DFT results

| compound | space group | case | functional | remark | result |
|---|---|---|---|---|---|
| bcc Mo bicrystal containing interstitial H at an asymmetric Σ75 boundary, (3 -4 0)∥(2 -11 10), misoriented by 52.2° | - | site at rank 190 of 210 in descending stability according to a machine-learned interatomic potential, solute atoms per area 0.67 nm⁻² | r2SCAN | - | shortest H-Mo contact 1.83 Å; QTAIM (Bader) atomic charge of the H solute -0.55 e; atomic volume of the H solute (Voronoi) 8.8 Å³ |
| amorphous In-Ga-Zn-O (In:Ga:Zn = 1:4:1) | - | Zn atom (neighbours O at 1.90, 1.96, 1.98 and 2.10 Å; nearest metal Ga at 2.89 Å; 2.66 Å from the defect) at an O vacancy (charge +2; the missing O was bonded to 2 Ga and 1 Zn; nearest metals Ga at 1.6 Å, Ga at 2.4 Å, Zn at 2.7 Å, Ga at 3.0 Å and Ga at 3.5 Å) | HSE06 on r2SCAN geometries | such values missed their lab check; a learned potential made the glass; includes a lasting rearrangement of the glass | zinc-67 quadrupolar coupling C_Q 30.1 MHz; electric-field-gradient (EFG) asymmetry η 0.49 |
| amorphous oxide of In and Ga in the atomic ratio 3:1 | - | In atom (neighbours O at 2.09, 2.09, 2.16, 2.20, 2.33 and 2.43 Å; nearest metal Ga at 3.33 Å), pristine, quenched model 7 | r2SCAN | not checked against measurements; a learned potential made the glass | initial-state In 1s core-level binding energy shift relative to the In average in the defect-free film -0.08 eV |
| the reaction WOF4* → WOF3* + F* on Si-terminated tetragonal WSi2(112) precovered with 14.5 Si per nm² | - | 1.24 nm² cell | harmonic transition-state theory on RPBE//rev-vdW-DF2 | the search may have missed a lower arrangement of the layer; may be too fast, as any rise to the separated fragments isn't counted | log10 of the fraction of gas-phase collisions with the surface that lead to reaction at 300 °C -8.3 |
| reduced-density amorphous InGaZnO4 (ρ = 5.53 g cm⁻³) | - | O atom (bonded to 1 In, 2 Ga and 1 Zn; 2.90 Å from the defect) at two interstitial H from a split H2 (charge 0; as one H on metal and a hydroxyl; the metals nearest to either H are Zn at 1.6 Å, Ga at 2.4 Å, Zn at 2.5 Å, Ga at 2.6 Å and Zn at 2.7 Å) | HSE06 on r2SCAN geometries | such values missed their lab check; a learned potential made the glass | C_Q(¹⁷O) -2.67 MHz |
| amorphous In-Ga-Zn-O (In:Ga:Zn = 1:3:6) | - | Ga atom (bonded to 4 O at 1.84 to 1.90 Å), pristine, quenched model 8 | r2SCAN | such values missed their lab check; a learned potential made the glass | NQCC C_Q for Ga-71 20.4 MHz; electric-field-gradient (EFG) asymmetry η 0.61 |
| TiTaN2 | I41/amd | H interstitial migration, tunneling neglected, fastest direction, which lies in the (001) plane, at 1 bar H2, assuming a dilute solution and no compound formation | RPBE + harmonic transition-state theory on rescaled r2SCAN geometries and vibrations | not checked against measurements; the real crystal is probably full of vacancies, unlike this ideal one | log10 permeability in atoms/(m·s) at 100 °C -21.7; log10 permeability in atoms/(m·s) at 400 °C -3.6; log10 permeability in atoms/(m·s) at 800 °C 4.8 |
| monoclinic zirconia | - | N_O–Mg_Zr pair, lowest formation energy configuration for each q | HSE06 | not checked against measurements | formation energy relative to the unstrained crystal at -1.5% hydrostatic volume strain, charge +1, Fermi energy at the valence band edge 49 meV; formation energy relative to the unstrained crystal at +1.5% hydrostatic volume strain, charge +1, Fermi energy at the valence band edge -55 meV; ΔE_form (+2% biaxial strain, (001) plane, q = +1, EF at VBM) -276 meV; change in defect formation energy at -1% strain under uniaxial stress along [100], charge state +1, Fermi level at the VBM 72 meV; change in defect formation energy at +1% strain under uniaxial stress along [100], charge state +1, Fermi level at the VBM -80 meV |
| the Σ51 (117)[1-10] symmetric tilt grain boundary in fcc Cu | - | pulled along its normal at 0 K with the lateral lattice held, 48-site bicrystal 2.5 Å across at its narrowest with boundaries 12 Å apart, 450 eV cutoff, strain counted from the clean bicrystal's length, tension positive | PBEsol | not fully relaxed | normal traction at 18.75% strain 12.5 GPa; normal traction at 19.5% strain 12.3 GPa; normal traction at 21% strain 13.2 GPa |
| RuTi | Pm-3m | Au migration by the vacancy mechanism, on Ti's site, paired with a vacancy of Ti | optB86b-vdW on r2SCAN geometries | not checked against measurements; may not be converged with the cell's size | vacancy–solute binding energy, positive for attraction -0.42 eV |
| reaction IrCp(CO)2* → IrCp(CO)* + CO* on Ir(111) precovered with 5.0 O per nm² | - | supercell area of 1.61 nm² | harmonic transition-state theory on rev-vdW-DF2 | this method missed its lab check on clean surfaces' barriers; an adsorbate's ring lies on the surface, and has nearly left its metal; may be too fast, as any rise to the separated fragments isn't counted | log10 k_fwd (s⁻¹) at 200 °C 7.5; log10 k_fwd (s⁻¹) at 300 °C 8.5; log10 k_fwd (s⁻¹) at 400 °C 9.2 |
| TiO2 (anatase, 16 f.u.) with Ti partially replaced by 2 In and 1 W | - | lowest in energy of the arrangements tried, cell shape and volume relaxed, space group C2, parent anatase cell axes with a ≤ b | r2SCAN+rVV10 | not checked against measurements; the cell is polar, so this may be a frozen ferroelectric's response; includes local shifts around the defects | ionic contribution to the polarization based on formal charges 1.8 μC cm⁻² |